{"formula": "CaNa₃B₅O₁₀", "sg": "P1̄, no. 2", "xc": "r2SCAN meta-GGA", "elastic constant (C45) [GPa]": 6.5, "elastic constant (C46) [GPa]": 4.9, "elastic constant (C56) [GPa]": 0.2}
{"formula": "C₂₂H₄₂Si₂", "sg": "P1̄, no. 2", "xc": "r2SCAN+rVV10", "elastic constant (C45) [GPa]": 2.6, "elastic constant (C46) [GPa]": -3.3, "elastic constant (C56) [GPa]": -5.2}
{"formula": "Ni₃Zr₂P₃", "sg": "Pnma, no. 62", "xc": "r2SCAN meta-GGA", "elastic constant (C11) [GPa]": 298, "elastic constant (C12) [GPa]": 140, "elastic constant (C13) [GPa]": 124, "elastic constant (C22) [GPa]": 297, "elastic constant (C23) [GPa]": 110, "elastic constant (C33) [GPa]": 312}
{"formula": "C₁₀H₈O₃", "sg": "P1̄, no. 2", "xc": "r2SCAN+rVV10", "elastic constant (C24) [GPa]": 5.4, "elastic constant (C25) [GPa]": -1.7, "elastic constant (C26) [GPa]": -2.9, "elastic constant (C34) [GPa]": 1.6, "elastic constant (C35) [GPa]": -3.1, "elastic constant (C36) [GPa]": -1.1}
{"formula": "Co2Ni3Ir", "sg": "Cmmm", "xc": "r2SCAN meta-GGA", "elastic constant (C11) [GPa]": 299, "elastic constant (C12) [GPa]": 244, "elastic constant (C13) [GPa]": 154, "elastic constant (C22) [GPa]": 295, "elastic constant (C23) [GPa]": 181, "elastic constant (C33) [GPa]": 349}
{"formula": "LiBrO₄·H₂O", "sg": "C2/c, no. 15", "xc": "r2SCAN meta-GGA", "elastic constant (C46) [GPa]": 0.8}
{"formula": "Al₂GaMgBa", "sg": "Imm2, no. 44", "xc": "r2SCAN meta-GGA", "elastic constant (C44) [GPa]": 49.4, "elastic constant (C55) [GPa]": 51.3, "elastic constant (C66) [GPa]": 38.6}
{"formula": "FeLa₂CaO₆", "sg": "P1̄, no. 2", "xc": "r2SCAN+U", "elastic constant (C11) [GPa]": 203, "elastic constant (C12) [GPa]": 98.2, "elastic constant (C13) [GPa]": 119, "elastic constant (C22) [GPa]": 218, "elastic constant (C23) [GPa]": 104, "elastic constant (C33) [GPa]": 198}